Computed values

Crystal; System; Functional; Remark; Thermochemical threshold at 0 K [eV]
the gas-phase dissociative ionization e⁻ + Ni(allyl)(hfac) → Ni(hfac)⁺ + allyl + 2 e⁻; hfac: hexafluoroacetylacetonato; PBE0-D3(BJ)//ωB97X-D3(BJ); not checked against measurements; 10.63
gas-phase dissociative ionization e⁻ + BMe2(CH2Ph) → BMe2 + CH2Ph⁺ + 2 e⁻; -; CCSD(T)//ωB97X-D3(BJ); not checked against measurements; 11.14
gas-phase dissociative ionization e⁻ + Ga(OH)(Me-amd)2 → Ga(Me-amd)2 + OH⁺ + 2 e⁻; Me-amd: N,N'-dimethylacetamidinato; B2GP-PLYP-D3(BJ)//ωB97X-D3(BJ); not checked against measurements; 17.57
gas-phase dissociative electron attachment e⁻ + SnMe3(SMe) → SnMe2(SMe) + CH3⁻; -; CCSD(T)//ωB97X-D3(BJ); not checked against measurements; 2.86
the gas-phase ion-pair formation e⁻ + IrCp(CO)(thf) → IrCp(CO)⁻ + THF⁺ + e⁻; thf: tetrahydrofuran; PBE0-D3(BJ)//ωB97X-D3(BJ); not checked against measurements; 8.58
gas-phase dissociative ionization e⁻ + SbCl3(PMe3) → SbCl2(PMe3) + Cl⁺ + 2 e⁻; -; PBE0-D3(BJ)//ωB97X-D3(BJ); not checked against measurements; 16.32
gas-phase dissociative electron attachment e⁻ + CoCp(CO)(py) → Co(CO)(py)⁻ + Cp; py: pyridine; PBE0-D3(BJ)//ωB97X-D3(BJ); "not checked against measurements; a ground state's spin is unsure"; 2.01
gas-phase dissociative ionization e⁻ + MnCp(CO)(NCMe) → Mn(CO)(NCMe) + Cp⁺ + 2 e⁻; NCMe: acetonitrile; r²SCAN-D4//ωB97X-D3(BJ); "not checked against measurements; a ground state's spin is unsure"; 11.31